1. low-density non-crystalline InGaZnO4 (mass density 5.53 g/cm³), O atom (bonded to 2 In and 1 Zn at 1.85 to 2.10 Å), defect-free, quenched sample 2: r2SCAN (remark: such values missed their lab check; a learned potential made the glass) electric quadrupole coupling constant C_Q of the O-17 nucleus 3.90 MHz, quadrupolar asymmetry parameter η_Q 0.53